Task: estimate the a mean-field microkinetic model on r2SCAN+rVV10//rev-vdW-DF2 (worse than guessing on published processes) result for an AB-type thermal ALD cycle for Ru on Ru(0001) (A = Ru(cod)(CO)3, B = CH3CH(CH3)OH) (doses: 10 Pa for 2 s then 100 Pa for 10 s, with 5 s purges, cod: 1,5-cyclooctadiene) (remark: this model missed its lab check; the model has no sink for the precursor's carbon, so any that stays limits growth; no growth of Ru, with solid C favoured; that may be false, as this functional puts deposition too far uphill).
Answer: net Ru GPC at 100 °C 0.00 atoms/nm², net Ru GPC at 200 °C 0.00 atoms/nm², net Ru GPC at 300 °C 0.00 atoms/nm² and net Ru GPC at 400 °C 0.00 atoms/nm²